bare TiN(100), reaction NMe3 → C3H8N* + H* (by C-H scission, with the H going to the surface's N; NMe3 = trimethylamine), 1.16 nm² cell; r2SCAN+rVV10 (remark: not checked against measurements); energy of the adsorbed products relative to the separated reactants: 0.30 eV
underdense amorphous InGaZnO4 of density 5.24 g/cm³, Zn atom (bonded to 4 O; 2.45 Å from the defect) at an O vacancy holding two H (charge +2; as one H on metal and a hydroxyl; the missing O was bonded to 2 Ga and 1 Zn; nearest metals Ga at 1.8 Å, Zn at 2.0 Å, Ga at 2.7 Å, Zn at 3.1 Å and Zn at 3.6 Å); r2SCAN (remark: not checked against measurements; a learned potential made the glass; without the cell's charged background, about 0.2 eV higher per unit of positive charge; with the core hole its sign may differ); initial-state Zn 1s core-level binding energy shift relative to the Zn average in the defect-free film: -0.19 eV; initial-state Zn 1s core-level binding energy shift relative to the same atom in the defect-free structure: 0.67 eV
non-crystalline Si3N4 with 4.3 surface NH2 and 4.3 surface NH per square nanometer, reaction [C6H4N3]* + Ru(tmm)(CO)3 → [C6H4N3]Ru(tmm)(CO)2* + CO (Ru(tmm)(CO)3 = tricarbonyl(trimethylenemethane)ruthenium) at a full inhibitor layer of benzotriazole (bound by benzotriazole + NH2* → C6H4N3* + NH3; 3.4 per nm²), less one molecule per cell,, 1.16 nm² cell; ωB97M-V//r2SCAN+rVV10 (remark: not checked against measurements; its edge-sharing tetrahedra may be unusually reactive; one patch of a glass that a learned potential made; the slab has a lower form); energy of the adsorbed products relative to the separated reactants: 0.32 eV; overall energy change of reaction from isolated reactants to isolated products: 0.33 eV
amorphous 2:1:3 indium-gallium-zinc oxide, O atom (bonded to 1 In, 1 Ga and 2 Zn; 3.53 Å from the defect) at an O vacancy (charge +2; the missing O was bonded to 2 In and 1 Zn; nearest metals Zn at 2.1 Å, In at 2.2 Å, In at 2.3 Å, In at 3.3 Å and Zn at 3.5 Å); LAK on r2SCAN geometries (remark: such values missed their lab check; a learned potential made the glass); electric quadrupole coupling constant C_Q of the O-17 nucleus: -1.21 MHz
isolated neutral P–Os diatomic system, lowest electronic state found; scalar-relativistic r2SCAN; energy of the next electron configuration found above the lowest at 0.25 Å separation: 0.31 eV; energy of the next electron configuration found above the lowest at 0.4 Å separation: 0.66 eV; energy of the next electron configuration found above the lowest at 0.45 Å separation: 0.75 eV; energy of the next electron configuration found above the lowest at 0.5 Å separation: 0.25 eV; energy of the next electron configuration found above the lowest at 0.6 Å separation: 0.84 eV; energy of the next electron configuration found above the lowest at 0.8 Å separation: 0.64 eV
tetragonal rutile SnO2, nearest-neighbor In_Sn–H_i pair, charge 0; r2SCAN (remark: such values missed their lab check); initial-state chemical shift of the oxygen 1s binding energy for one atom 3.1 Å from the centre of the defect, referenced to the perfect lattice: 0.16 eV; initial-state chemical shift of the oxygen 1s binding energy for one atom 3.3 Å from the centre of the defect, referenced to the perfect lattice: -0.45 eV; initial-state chemical shift of the oxygen 1s binding energy for one atom 3.7 Å from the centre of the defect, referenced to the perfect lattice: 0.05 eV
monoclinic Hf0.5Zr0.5O2 (P21/c) with Ca on 3.12% of its metal sites, 1.56% of its O sites vacant as charge compensation and an extra 3.12% vacant without it, stress-free, one quasi-random Zr16Hf15CaO61 cell; r2SCAN+rVV10; ECN(Ca): 5.9; d_mean(Ca), bond length: 2.285 Å; ECN(Hf): 6.5; d_mean(Hf), bond length: 2.119 Å; ECN(Zr): 6.4; d_mean(Zr), bond length: 2.139 Å
α-quartz SiO2 in P3221, nearest-neighbor H_i–H_i pair, net spin 1 μB at charge -1 and 0 μB at charge -2; r2SCAN (remark: one charge is never the lowest (negative U); the pair isn't bound at some charges; this method missed its lab check); (-2/-1) level relative to the valence band maximum: 4.90 eV; (-2/-1) level's depth below the conduction band minimum: 1.70 eV
0.25 ML O(fcc)/Ir(111)-(2×2), O atom (bonded to O, and to Ir of the surface) of intact adsorbed O2, coverage 0.98 per nm²; RPBE ΔSCF on r2SCAN+rVV10 geometries (remark: not checked against measurements); O 1s binding energy shift relative to O bonded to 2 H in gas-phase H2O, with the work function of the adsorbate-free surface added: -3.71 eV
reaction Cu(CH3N(CH3)CH2C(CH3)O)(dmap)* → Cu(dmap)* + CH3N(CH3)CH2C(CH3)O* on Cu(111), dmap: 1-dimethylamino-2-propoxide; harmonic transition-state theory on RPBE//rev-vdW-DF2 (remark: no saddle was found on the path); log10(kf/s⁻¹) at 200 °C: 9.3; log10(kf/s⁻¹) at 300 °C: 10.0; log10(kf/s⁻¹) at 400 °C: 10.5; log10 of the reverse rate constant in s⁻¹ at 300 °C, per site at unit coverages: 13.1
the gas-phase reaction Hf(NHMe)(OMe)3 → HfH(OMe)3 + HN=CH2; PBE0-D3(BJ) (remark: not checked against measurements; the saddle lies below the separated products); one-step enthalpy of the transition state relative to the reactants at 298 K: 183.6 kJ/mol; single-step entropy of the transition state relative to the reactants at 298 K and 1 bar: -28 J/(mol K)
isolated neutral Sb–Ir diatomic system, lowest electronic state found, relative to the separate atoms; scalar-relativistic Hartree-Fock (remark: not checked against measurements; lacks spin-orbit coupling, which matters here); pair potential V(r) at r = 1.1 Å: 206.5 eV; pair potential V(r) at r = 1.2 Å: 134.9 eV; pair potential V(r) at r = 1.3 Å: 88.80 eV; pair potential V(r) at r = 1.4 Å: 58.40 eV; pair potential V(r) at r = 1.5 Å: 37.86 eV; pair potential V(r) at r = 1.6 Å: 24.18 eV
gaseous GeMe3(SiH3)⁺, doublet, cation of: trimethyl(silyl)germane; ωB97X-D3(BJ); central atom–ligand distance d(Ge–C): 1.928 Å; interatomic distance d(Ge-Si): 2.673 Å; angle C-Ge-C: 118 deg; C–Ge–Si angle: 99 deg
interstitial O2 in amorphous InGaZnO_x (In:Ga:Zn = 4:1:1), charge -2, as a peroxide ion, with O bonded to Zn at 2.10 Å, In at 2.38 Å, In at 2.46 Å, and O bonded to In at 2.14 Å, In at 2.19 Å, In at 2.54 Å; r2SCAN (remark: a learned potential made the glass); r(O–O): 1.490 Å; harmonic wavenumber of the highest localised defect vibration (host immobilised): 864 cm^-1; average Bader effective charge of the O in question: -0.73 e
nitrogen substituting for oxygen in amorphous indium gallium oxide with In:Ga = 1:1, charge +1, as N bonded to an O, with O bonded to Ga at 1.89 Å, Ga at 2.05 Å, and N bonded to Ga at 1.92 Å, Ga at 1.96 Å, In at 2.20 Å; r2SCAN (remark: a learned potential made the glass); length of the O–N bond: 1.502 Å; harmonic wavenumber of the highest localised defect vibration (host immobilised): 839 cm^-1; q_Bader of that O: -0.89 e; q_Bader of that N: -0.93 e
Ge-substituted GaAs (F-43m, 1.56% Ge occupancy on the As site, 3.4×10²⁰ cm⁻³), periodic array of neutral dopants, at the undoped r2SCAN lattice, no spin-orbit coupling; LAK on r2SCAN geometries (remark: not checked against measurements); energy of the VBM above the Fermi level for the undoped host at the same hole concentration, assuming rigid bands: 0.141 eV; Fermi-level density of states N(EF) for the same number of holes in rigid host bands: 3.7e+21 per eV per cm³
gas-phase dissociation Cu(acac)(CNMe) → Cu(CNMe) + acac, CNMe: methyl isocyanide, acac: acetylacetonato; ωB97M-V//ωB97X-D3(BJ) (remark: not checked against measurements); bond dissociation energy D_0: 4.42 eV
adlayer of atomic Si on Si-terminated hexagonal MoSi2(10-11), 1.07 nm² cell; r2SCAN+rVV10//rev-vdW-DF2 (remark: not checked against measurements); average formation energy per adsorbate with respect to SiH4 and H2 gases, 15.0 adsorbates/nm²: -0.01 eV
the aqueous cleavage of the Si-F bond of Si(OH)2F-F by water, 3 further explicit waters, in pure water, associative path; DLPNO-CCSD(T)/CBS//B3LYP-D4 plus ωB97M-V/SMD solvation (remark: this method missed its lab check); Gibbs energy ΔG of the post-reactive complex relative to the reactants at infinite separation (25 °C): 25.9 kJ/mol
dissociation of gaseous IrCl(CO)3 into IrCl(CO)2 and CO; CCSD(T)//ωB97X-D3(BJ) (remark: not checked against measurements); bond dissociation energy D_0: 1.40 eV
the gas-phase dissociative ionization e⁻ + MoF2(OH) → MoF(OH) + F⁺ + 2 e⁻; r2SCAN-D4//ωB97X-D3(BJ) (remark: not checked against measurements); thermochemical reaction threshold ΔE(0 K): 23.06 eV
Al,Ge-codoped polar orthorhombic (Pca2_1) HfO2 with Al on 12.5% and Ge on 6.25% of the cation sites and compensating vacancies on 3.12% of the O sites, stress-free, one quasi-random Hf26Al4Ge2O62 cell, single domain, axis 1 the long one and 3 along the polarization as counted from fluorite; LDA (remark: not checked against measurements; the polar phase is strongly distorted; uncertain, as one strain is very soft); d33 piezoelectric coefficient: -1.3 pm/V; d31 piezoelectric coefficient: 0.1 pm/V; d32 piezoelectric coefficient: -1.9 pm/V; d15 piezoelectric coefficient: 1.4 pm/V; d24 piezoelectric coefficient: 12.9 pm/V
interstitial O in a stack of amorphous SiO2 between TaN(001) electrodes with 4.0 more O per nm², 2.0 Å from the electrode's outer plane at interface 1, 8.0×10¹³ per cm²; PBEsol (remark: one site in one model; includes a wider rearrangement of the stack; not checked against measurements); defect formation energy at the electrode Fermi level, referenced to O2 molecules: -3.46 eV
H-covered silicon (001) surface with 2×1 periodicity, apart from the reaction site, containing one subsurface Sb atom just under the reaction site, reaction Cl* + H* → HCl(g) (recombinative desorption) at the two atoms of one dimer (Si-Cl and Si-H), 2.36 nm² cell; rev-vdW-DF2//r2SCAN+rVV10 (remark: r2SCAN+rVV10 missed its lab check on barriers); activation barrier: 1.92 eV; ΔE‡_rev (adsorbed products): 0.10 eV; energetic span δE, max(Ej − Ei) with state j after state i, desorption included: 1.94 eV